Task: estimate the GGA-PBEsol result for In5GaSb6 (space group P31m) (remark: without LO-TO splitting).
Answer: highest zone-center phonon frequency 200 cm-1

Task: estimate the r2SCAN+D4 result for Ba4BiTe2Br (space group I4/mmm) (remark: without LO-TO splitting).
Answer: highest zone-center phonon frequency 105 cm-1